DFT results

[rev-vdW-DF2] Si3H8 on Si-terminated C54 TiSi2(111) with a preadsorbed fluorine density of 15.4 × 10¹⁴ atoms/cm², 1.36 nm² surface supercell (remark: the surface itself rearranges; the layer rearranges into a lower form than its reference; an adsorbed state may be short-lived; it may split as it lands; the layer has a lower arrangement that the search missed; may include a further rebuilding of the surface): max. Si-H bond length (adsorbate) = 1.50 angstrom, intra-adsorbate Si–Si bond length = 2.35 angstrom
[rev-vdW-DF2] SiH4* on CO-precovered Si-terminated t-WSi2(112) (9.6 CO per nm²), 1.24 nm² surface supercell (remark: the surface itself rearranges; the layer rearranges into a lower form than its reference; the layer has a lower arrangement that the search missed; the search may have missed a lower arrangement of the layer; may include a further rebuilding of the surface; the layer is metastable): max. Si-H bond length (adsorbate) = 1.52 angstrom
[rev-vdW-DF2] SiH3N(CH3)2 on Co/Si-terminated CoSi(100) with 3.4 preadsorbed N(CH3)2 per nm², 1.17 nm² surface supercell (remark: the layer rearranges into a higher form than its reference, and a lower one may exist; it may split as it lands): max. Si-H bond length (adsorbate) = 1.80 angstrom